[r2SCAN+D3(BJ)] ordered GaTe0.25Se0.75 (space group P3m1), +1% uniaxial strain along [0001]: orientationally averaged effective hole mass (harmonic average) = 0.240 m_e
[DFT-PBE] high-temperature clinoenstatite (magnesium metasilicate) (space group C2/c), +1% biaxial strain in the (010) plane, other dimensions held (remark: doubtful): orientationally averaged effective hole mass (harmonic average) = 2.829 m_e
[TPSS] Al3B3N5P (space group P3m1): orientationally averaged effective hole mass (harmonic average) = 0.129 m_e
[DFT-PBE] Li5PS4Cl2 (space group Amm2), +0.5% biaxial strain in the (001) plane: orientationally averaged effective hole mass (harmonic average) = 1.526 m_e, total energy per atom referenced to zero strain = 0.184 meV per atom, ⟨σ_∥⟩ (tension positive) = 0.320 GPa